First-principles data

[rev-vdW-DF2//r2SCAN+rVV10] bare β-Si3N4(0001), reaction SiH3(NiPr2) → SiH3* + NiPr2* (dissociative adsorption), A_cell = 1.50 nm² (remark: not checked against measurements): reaction energy (from the separated reactants to the product, at the best site found) = -3.31 eV